DFT results

r2SCAN meta-GGA predicts that a Zn atom (bonded to 4 O; 3.51 Å from the defect) at an O vacancy (charge 0; the missing O was bonded to 1 In and 2 Ga; nearest metals Ga at 1.9 Å, In at 2.2 Å, Ga at 3.0 Å, In at 3.0 Å and Zn at 3.5 Å) in am-InGaZnO4 (remark: such values missed their lab check; a learned potential made the glass; includes a lasting rearrangement of the glass) has a quadrupole coupling C_Q of ⁶⁷Zn of 17.6 MHz and a field-gradient asymmetry η of 0.32.